At the LAK on r²SCAN geometries level, an O atom (bonded to 2 Ga and 2 Zn; to 2 Ga and 1 Zn without the defect; 3.65 Å from the defect) at interstitial H (charge -1; as a hydroxyl; nearest metals Zn at 2.4 Å, Zn at 2.4 Å, Zn at 2.5 Å, In at 2.7 Å and Ga at 2.8 Å) in amorphous InGaZnO4 (remark: such values missed their lab check; a learned potential made the glass; metals trap two of the electrons, and in HSE06 such forms are almost never as stable as charge +1; includes a lasting rearrangement of the glass) shows a quadrupole coupling C_Q of ¹⁷O of -2.72 MHz.